Calculated properties

## Ba<sub>2</sub>Bi<sub>2</sub>S<sub>5</sub> (C2/m)
MACE-MPA-0 (machine-learned potential) results
bulk modulus: 47 GPa

## Fe4GaAl3 (Pmmm)
GGA-PBEsol results
bulk modulus: 191 GPa

## Pt<sub>5</sub>B<sub>2</sub> (C2/c)
GGA-PBEsol results
bulk modulus: 254 GPa

## BaSr2Au3Zn6Ga3 (Fmm2)
MACE-MPA-0 (machine-learned potential) results
bulk modulus: 51 GPa

## Ru6CuRhAl16 (C2/m)
MACE-MPA-0 (machine-learned potential) results
bulk modulus: 158 GPa

## SrScSn (P4/nmm)
PET-OMAD-S (machine-learned potential) results
bulk modulus: 41 GPa

## ZrBi (P4/nmm)
PET-OMAD-S (machine-learned potential) results
bulk modulus: 86 GPa

## NaBaSrO<sub>6</sub>I (F-43m)
GGA-PBEsol results
bulk modulus: 88 GPa

## Al4SeS3Te2 (Cm)
PET-OMAD-S+D3(BJ) (machine-learned potential) results
bulk modulus: 29 GPa

## SrCaSi (P4/nmm)
r2SCAN meta-GGA results
bulk modulus: 35 GPa

## ordered Pt<sub>2</sub>ZnSi<sub>0.75</sub>Ge<sub>0.25</sub> (Cm)
MACE-MPA-0 (machine-learned potential) results
bulk modulus: 108 GPa

## Ta<sub>5</sub>Nb<sub>2</sub>C<sub>7</sub> (R-3m)
GGA-PBEsol results
bulk modulus: 337 GPa

## Na<sub>3</sub>Tl<sub>2</sub>Br<sub>5</sub> (C2/m)
GGA-PBEsol results
bulk modulus: 20 GPa

## SrLa3Pd4As4 (C2/m)
SevenNet-0 (machine-learned potential) results
bulk modulus: 80 GPa

## Ba<sub>2</sub>Pt<sub>6</sub>GaAs (R-3m)
PET-OMat-S (machine-learned potential) results
bulk modulus: 98 GPa

## Cr4AgZnS8 (F-43m)
GGA-PBEsol results
bulk modulus: 98 GPa